Simulation summary

WPuC2(001) slab (Pnma), C-terminated, with W beneath | DFT (r2SCAN) | outer atoms move out from slab middle (C): -0.19 Å